Calculated properties

hydroxylated (0001) surface of α-quartz SiO2 with 9.7 geminal silanol groups nm⁻², etch step (*O)2SiF2 + HF(g) + HF(g) → (*O)SiF3 + *OH + HF(g) (HF breaking the Si-O back bond, with a second HF as the proton's relay), surface area of 1.44 nm² per cell by rev-vdW-DF2//r2SCAN+rVV10 (remark: not checked against measurements) → total binding energy of the two co-adsorbed molecules before reaction (negative if bound) -1.12 eV, E_rxn, isolated reactants to isolated products 0.07 eV, ΔE_rxn (separated reactants → separated products, most favourable site found) -0.29 eV, energy change from the separated reactants to the products as adsorbed, desorption not included -0.27 eV
Si(111) covered by 1 ML H (one per top Si atom), etch step (*Si)SiF3 + HF(g) + HF(g) → *SiH + HF(g) + SiF4(g) (HF breaking the last Si-Si back bond, with a second HF as the proton's relay; once the site has reacted with 2 HF), surface area of 1.15 nm² per cell by RPBE//r2SCAN+rVV10 (remark: not checked against measurements) → total binding energy of the two co-adsorbed molecules before reaction (negative if bound) -0.26 eV, E_rxn, isolated reactants to isolated products -1.99 eV, energy change from the separated reactants to the products as adsorbed, desorption not included -1.76 eV, desorption energy of the two gaseous products together -0.23 eV
beta-Si3N4 (0001) surface bearing 6.0 NH2 and 6.0 NH per nm², etch step (*N)2(*NH)Si(NH2) + HF(g) + NH3(g) → (*N)2SiF(NH2)···*NH2 + NH3(g) (HF adding across the Si-N back bond (to *NH), with NH3 as the proton's relay), surface area of 1.50 nm² per cell by RPBE//r2SCAN+rVV10 (remark: not checked against measurements) → total binding energy of the two co-adsorbed molecules before reaction (negative if bound) -0.63 eV, E_rxn, isolated reactants to isolated products 0.87 eV, energy change from the separated reactants to the products as adsorbed, desorption not included 0.83 eV, product desorption energy 0.03 eV